First-principles data

Si4O5N2 on Si(001), Si dangling bond (backed by three Si, a centre of the Pb family) with added F near the interface, 0.9 Å into the Si from interface 1
functional: HSE06
remark: one site in one model; the site was built around H, so may be tight; a lower structure may be missing; not checked against measurements
binding energy ΔE_b at E_F − E_V(Si) = 0 (reference: F interstitial 5.3 Å into the Si, positive for a bound state): 1.72 eV
binding energy E_b vs. F_i located 5.3 Å into the Si (E_F at mid-gap of Si, positive = bound): 2.29 eV
E_b (relative to F_i at 5.3 Å depth in Si, E_F = E_C of Si, positive if bound): 2.38 eV